DFT results

Task: estimate the r²SCAN+U, at the ground state's structure result for monoclinic K$_{2}$SiS$_{3}$ (space group No. 12).
Answer: estimated depth of Eu²⁺'s 5d level below the conduction band 0.77 eV